Simulation summary

compound & theory & remark & C-Si bond length in the transition state (breaking bond) [Å] & magnitude of the TS imaginary frequency with the slab atoms held fixed [1/cm] & Bader charge on the adsorbate in the transition state (net) [e] & ZPE correction to the forward barrier [eV] \\
\hline
the reaction cyclo[C(CH3)CH(SiI2)CHCHCH]* → (MeCp)* + SiI2* on Sc/Si-terminated ScSi(010) (axes c < a < b) & rev-vdW-DF2 & a reactant or product has no intact minimum & 2.74 & 133 & -1.34 & 0.04 \\